First-principles data

Calculations on CePdAl₃ [I4mm] with r2SCAN meta-GGA yield a normalized volume derivative of the magnetic moment, (V/M)(dM/dV) of 1.19 and an incompressibility K of 86.7 GPa.